* Ca3HfZr2As6 in C2/m: r²SCAN interband ε_2 at 3 eV 6.4, interband ε_2 at 5 eV 11
* SrPtCu2 in R3m: r²SCAN density of states at the Fermi level 0.37 per eV per atom
* ordered Zr0.75Ti0.25 in Pmmn: r²SCAN d_NN(Zr–Ti) 3.08 Å, nearest-neighbour spacing d(Zr–Zr) 3.08 Å
* Ti3CTe3 in P2_1/m: r2SCAN+rVV10 ρλ figure of merit along the worst transport axis 337 ×10⁻¹⁶ Ω m²
* Rb3Pb2PaO6 in P-3m1: r²SCAN Rb 4p electron count per atom (filled states) 5.9, band center ε_4p − E_VBM of occupied Rb states -9.73 eV, Pb 6s electron count per atom (filled states) 1.6, band center ε_6s − E_VBM of occupied Pb states -6.08 eV, Pb 6p electron count per atom (filled states) 1.4, band center ε_6p − E_VBM of occupied Pb states -2.11 eV
* Pu3Cl3F5 in P-62m: r²SCAN calculated E_g^SOC 0.00 eV
* Ag2CO3 in P31c: HSE calculated direct band gap 2.25 eV, calculated E_g^SOC 2.24 eV [expt.: Ag2CO3 (monoclinic, P21/m): band gap = 2.5 eV]
* Nb2Ni3Ga in P6_3/mmc: r²SCAN ρλ figure of merit along the worst transport axis 13.7 ×10⁻¹⁶ Ω m², spin polarization P of the electric current 15 %
* Sr2YPt4Ga3 in P-4m2: r²SCAN mean atoms-in-molecules (AIM) basin volume for Sr 18.4 Å3, mean atoms-in-molecules (AIM) basin volume for Y 15.6 Å3, mean atoms-in-molecules (AIM) basin volume for Pt 27.6 Å3, mean atoms-in-molecules (AIM) basin volume for Ga 16.5 Å3
* FeRhPd in I4mm: r²SCAN interband ε_2 at 0.5 eV 54, interband ε_2 at 0.75 eV 72, interband ε_2 at 1 eV 62, interband ε_2 at 1.25 eV 44, interband ε_2 at 1.5 eV 33, interband ε_2 at 2 eV 25
* Y2Sc3Si4 in P21/c: r²SCAN plasma energy 2.06 eV, root-mean-square Fermi velocity 2.10 ×10⁵ m/s, figure of merit ρ_0λ 25.6 ×10⁻¹⁶ Ω m², minimum plasma frequency 1.56 eV, maximum plasma frequency 2.28 eV, resistivity × MFP along the best axis 20.6 ×10⁻¹⁶ Ω m²
* Rh2PtSn in P4/mmm: r²SCAN Sn 5p electron count per atom (filled states) 2.5, Sn 5p-band center vs. E_F (occupied states) -4.58 eV